Calculated properties

PBEsol gives YNbO4 in P2/c (+2.4% biaxial strain in the (001) plane) a longest Y bond length in the first coordination shell of 2.524 Å and a strain perpendicular to the (001) plane of -1.708 %.
PBEsol predicts that Y₂Sc₃N₅ in C2/m (+1.5% uniaxial deformation along [100]) has a longest Y bond length in the first coordination shell of 2.420 Å and an average Poisson strain of -0.281 %.
PBEsol predicts that YSc₆N₇ in C2/m (+1% (010) biaxial strain) has a longest Y bond length in the first coordination shell of 2.350 Å and a strain perpendicular to the (010) plane of -0.461 %.
r2SCAN gives YAl₃O₆ in C2/m (-2.4% (001) biaxial strain) a longest Y bond length in the first coordination shell of 2.345 Å and a strain perpendicular to the (001) plane of 1.689 %.